DFT results

[PET-OMat-S (machine-learned potential)] MnGa2Se4 (I-4), -3.6% biaxial strain in the (001) plane: lowest ω_opt(Γ) (< 0 if imaginary) = 66.96 cm-1
[MACE-MPA-0 (machine-learned potential)] TiZrCSe (P-6m2): lowest ω_opt(Γ) (< 0 if imaginary) = 89.33 cm-1